With r2SCAN+rVV10, we obtain for a ferroelectric Pca2_1 Hf$_{0.5}$Zr$_{0.5}$O$_2$(001) film sandwiched between Ti-terminated TiN(111) electrodes under short-circuit conditions (8 cation planes thick, ordered alloy, rock-salt TiN strained to fit the film, abrupt single-domain model, polarization counted from cubic fluorite, with Ru in place of the metal of the electrode's first plane at its top interface, polarized toward the top interface, at the interface that the polarization points toward) (remark: not checked against measurements; the film reconstructed here) a d$_{int}$ (last cation plane of the film to first plane of the electrode) of 2.52 Å, a rumpling of the electrode's first atomic plane of 0.65 Å, a Bader charge summed over the near half of the electrode, per interface area of -1.04 e/nm², an average Bader charge of the film's outermost O atoms of -1.27 e and a max. height of film O above the film's terminating cation layer of 0.83 Å.
With r2SCAN+rVV10, we obtain for a ferroelectric Pca2_1 Hf$_{0.5}$Zr$_{0.5}$O$_2$(001) film sandwiched between Ta-terminated TaN(111) electrodes under short-circuit conditions (8 cation planes thick, ordered alloy, rock-salt TaN strained to fit the film, abrupt single-domain model, polarization counted from cubic fluorite, with 1/2 H added for each outermost cation at its top interface, polarized away from the top interface, at the interface that the polarization points away from) (remark: not checked against measurements) a d$_{int}$ (last cation plane of the film to first plane of the electrode) of 2.87 Å, a rumpling of the electrode's first atomic plane of 0.15 Å, a Bader charge summed over the near half of the electrode, per interface area of 6.61 e/nm², an average Bader charge of the film's outermost H atoms of -0.61 e, an average Bader charge of the film's outermost O atoms of -1.35 e and a max. height of film H above the film's terminating cation layer of 1.44 Å.
Calculations on a short-circuited Mo(110)/wurtzite Al$_{0.67}$Sc$_{0.33}$N(0001)/Mo(110) capacitor (8 cation planes thick, ordered alloy with zigzag chains of the rarer cation, at -1% biaxial strain, bcc Mo strained to fit the film, abrupt single-domain model, at the interface that the polarization points toward) with r2SCAN+rVV10 (remark: not checked against measurements; the electrode is strained by up to 5.3%; the film reconstructed here) yield a d$_{int}$ (last cation plane of the film to first plane of the electrode) of 2.55 Å, a rumpling of the electrode's first atomic plane of 0.28 Å, a Bader charge summed over the near half of the electrode, per interface area of -3.01 e/nm², an average Bader charge of the film's outermost N atoms of -2.19 e and a max. height of film N above the film's terminating cation layer of 0.77 Å.
Calculations on a short-circuited Pt(111)/wurtzite AlN(0001)/Pt(111) capacitor (8 cation planes thick, fcc Pt strained to fit the film, abrupt single-domain model, with 1/3 N removed for each outermost cation at its top interface, polarized away from the top interface, at the interface that the polarization points toward) with r2SCAN+rVV10 (remark: not checked against measurements; an electrode reconstructed) yield a d$_{int}$ (last cation plane of the film to first plane of the electrode) of 2.37 Å, a rumpling of the electrode's first atomic plane of 0.07 Å, a Bader charge summed over the near half of the electrode, per interface area of -6.90 e/nm², an average Bader charge of the film's outermost N atoms of -2.36 e and a max. height of film N above the film's terminating cation layer of -0.58 Å.